{"compound": "orthorhombic InMn5", "space_group": "Cmmm, orthorhombic", "method": "MACE-MPA-0 (machine-learned potential)", "enthalpy of formation [eV per atom]": 0.13}
{"compound": "rhombohedral ordered Sc0.2In0.4Ga0.4N", "space_group": "R3m, rhombohedral", "method": "DFT (LDA)", "remark": "doubtful: it includes the strain energy of another functional's geometry", "enthalpy of formation [eV per atom]": -0.89}
{"compound": "ZnSnSeTe", "space_group": "P3m1", "method": "r2SCAN+rVV10", "enthalpy of formation [eV per atom]": -0.38}
{"compound": "rhombohedral AlYB2O6", "space_group": "R-3, rhombohedral", "method": "hybrid DFT (HSE06)", "enthalpy of formation [eV per atom]": -3.09}
{"compound": "Tl2O", "space_group": "R-3m", "method": "r2SCAN+D3(BJ)", "enthalpy of formation [eV per atom]": -0.70, "expt.": "formation enthalpy -41.9 kcal/mol (298 K)"}
{"compound": "orthorhombic Ag4Cu", "space_group": "Immm, orthorhombic", "method": "DFT (r2SCAN)", "enthalpy of formation [eV per atom]": 0.07}
{"compound": "tetragonal HfAgBaKS4", "space_group": "P-42c, tetragonal", "method": "DFT (PBEsol)", "enthalpy of formation [eV per atom]": -1.29}
{"compound": "monoclinic Sn2ZrS4Se2", "space_group": "C2/m, monoclinic", "method": "MS0", "remark": "doubtful: it includes the strain energy of another functional's geometry", "enthalpy of formation [eV per atom]": -0.73}